First-principles data

Calculations on Li2CaSiO4 [No. 121] (gap: G0W0) with the Bethe-Salpeter equation (on r2SCAN's bands) yield a lowest singlet exciton binding energy from the Bethe–Salpeter equation of 1.127 eV, a splitting between the lowest singlet and the lowest bright exciton of 124 meV, an energy of the first non-dark singlet exciton relative to the lowest singlet of 124 meV, a total oscillator strength per unit volume of the lowest-energy bright exciton of 1.00 per nm³, a first bright exciton's oscillator strength in its most strongly absorbed polarisation of 1.5 per nm³ and a ΔE_ST of 271.5 meV.

Calculations on CaBiScSe4 [P2/m] with r2SCAN+rVV10 yield a formation enthalpy of -1.5 eV atom⁻¹.

With r2SCAN, we obtain for Zr3N4 [No. 62] a formation enthalpy of -1.8 eV atom⁻¹.

Calculations on a Li2B2Se5(101) slab [No. 63] with r2SCAN+rVV10 yield a surface energy γ of 0.3 J/m2.

With HSE06, we obtain for Mg4ZnO5 [No. 87] a calculated bandgap energy of 5.2 eV.

With r2SCAN+rVV10, we obtain for Tb3InS [No. 62] a cell volume per atom of 26 Å^3/atom.

With r2SCAN+U+rVV10, we obtain for a K3Mo2Cl9(0001) slab [No. 176] a surface energy γ of 0.2 J/m2.

Calculations on the (110) surface of FeTiTaO6 [P42nm] with r2SCAN+U yield an adsorption energy of atomic hydrogen on a surface anion of -1.63 eV.